Compound; Space group; Case; Functional; Remark; ΔE_sub [eV]
CoFe2; P-3m1, trigonal; gallium-for-cobalt substitution (Ga_Co), 1 in 9; MACE-MPA-0 (machine-learned potential); -; -0.4
Au2Cu2SnBi; I4mm; Zn substituting for Au (next to 1 Au, 4 Bi, 4 Cu and 1 Sn), 1 in 10; DFT (PBEsol); -; 0.2
TiRhCuSn; F-43m; Hf substituting for Ti, 1 in 8; WC; doubtful: it includes the strain energy of another functional's geometry; -0.2
Ti5C4N; R-3m, rhombohedral; oxygen-for-nitrogen substitution (O_N), 1 in 4; r2SCAN meta-GGA; -; -1.9
RhIr6Ti; Fm-3m, cubic; cobalt-for-rhodium substitution (Co_Rh), 1 in 4; DFT (PBEsol); doubtful; 0.3
CuAu-I-type MnPt; -; vanadium-for-platinum substitution, 1 in 16; r2SCAN meta-GGA; doubtful: it includes the strain energy of another functional's geometry; 2.0
FeAl; Pm-3m; Ir substituting for Fe, 1 in 16; DFT (PBEsol); -; -1.2
Ag2O3; Fdd2, orthorhombic; chromium-for-silver substitution (Cr_Ag), 1 in 12; HSE06 hybrid DFT; -; -3.8
Sn3Ag7Au2; Amm2, orthorhombic; aluminum-for-tin substitution (Al_Sn) (next to 6 Ag and 6 Sn), 1 in 9; r2SCAN+SOC; doubtful: it includes the strain energy of another functional's geometry; -0.4
AlPtHf; P-62m, hexagonal; palladium-for-platinum substitution (Pd_Pt) (next to 3 Al and 6 Hf), 1 in 9; rMS-RPBEl; doubtful: it includes the strain energy of another functional's geometry; 0.9
Cu3AsS4; P-43m, cubic; tellurium-for-copper substitution (Te_Cu), 1 in 12; DFT (PBEsol); -; 2.4
pyrite-type PdN2; -; titanium-for-palladium substitution (Ti_Pd), 1 in 16; MACE-MPA-0 (machine-learned potential); doubtful; -3.1
Bi2Sr2O2Se3; C2/m, monoclinic; phosphorus-for-selenium substitution (P_Se) (10-fold site), 1 in 9; r2SCAN meta-GGA; -; 2.2
Ge6Si3C; I-4m2, tetragonal; nitrogen-for-carbon substitution (N_C), 1 in 5; DFT (PBEsol); -; -0.8
Pd2Si; P31m, trigonal; antimony-for-palladium substitution (Sb_Pd) (4-fold site), 1 in 18; DFT (PBEsol); -; 3.7
Al2Co3Hf; P-3m1, trigonal; iridium-for-cobalt substitution (Ir_Co) (next to 4 Al and 4 Hf), 1 in 18; PET-OMat-S (machine-learned potential); -; -0.6
RhIr2Te6; C2/m; Bi substituting for Ir, 1 in 12; r2SCAN+SOC; doubtful: it includes the strain energy of another functional's geometry; 2.2
Zn3Ti3N; Fd-3m, cubic; magnesium-for-zinc substitution (Mg_Zn) (6-fold site), 1 in 12; DFT (PBEsol); -; 1.0
SrB2S4; R-3, rhombohedral; arsenic-for-sulfur substitution (As_S) (2-fold site), 1 in 24; DFT (PBEsol); -; 2.7
Heusler HfCo2Sn; Fm-3m; Pd substituting for Co, 1 in 16; DFT (PBEsol); -; -0.1
Sr3Rh2Zn; R-3c; La substituting for Sr, 1 in 12; AM05; doubtful: it includes the strain energy of another functional's geometry; -0.8
PtIr2Fe; I-4m2, tetragonal; manganese-for-iron substitution (Mn_Fe), 1 in 8; DFT (PBEsol); -; -0.3
β-CuCNS; P6_3mc, hexagonal; niobium-for-copper substitution (Nb_Cu), 1 in 8; MS-B86bl; doubtful: it includes the strain energy of another functional's geometry; 2.5
RuLaCa2O6; Pc, monoclinic; strontium-for-calcium substitution (Sr_Ca) (6-fold site), 1 in 8; DFT (PBEsol); not the ground state; 0.9
Ga3RhCa; I4mm, tetragonal; silicon-for-gallium substitution (Si_Ga) (8-fold site), 1 in 15; r2SCAN meta-GGA; -; -0.1
AuNb3; Pm-3n, cubic; iridium-for-niobium substitution (Ir_Nb), 1 in 24; DFT (PBEsol); -; -0.5
Al4AgAu3La2; C222, orthorhombic; lead-for-aluminum substitution (Pb_Al) (site 2 of 3), 1 in 12; BEEF-vdW; doubtful: it includes the strain energy of another functional's geometry; 1.2
In6NP2As3; P1, triclinic; tin-for-arsenic substitution (Sn_As) (site 1 of 3), 1 in 12; r2SCAN meta-GGA; doubtful; 2.0
B2 RuV; -; rhenium-for-vanadium substitution (Re_V), 1 in 16; r2SCAN meta-GGA; -; 0.9
GaB4P5; Imm2; Si substituting for B (site 1 of 2), 1 in 12; DFT (PBEsol); -; 1.3
A15 AlNb3; Pm-3n, cubic; beryllium-for-aluminum substitution (Be_Al), 1 in 8; MS1; doubtful: it includes the strain energy of another functional's geometry; 1.3
TlSe-type In0.5Ga0.5Te; I4/mcm, tetragonal; manganese-for-indium substitution (Mn_In), 1 in 8; r2SCAN meta-GGA; doubtful: the cell's symmetry or starting geometry may have kept it from a lower structure; 1.3